Simulation summary

OC(O)CCO* → CC(O)O* + CO* on Ir(100) / harmonic transition-state theory on RPBE//rev-vdW-DF2 / log10 of the forward rate constant in s⁻¹ (200 °C): 8.3 / log10 of the forward rate constant in s⁻¹ (300 °C): 9.1 / log10 of the forward rate constant in s⁻¹ (400 °C): 9.7 / log10 of the backward rate constant in s⁻¹ (300 °C, per site at unit coverages): -2.1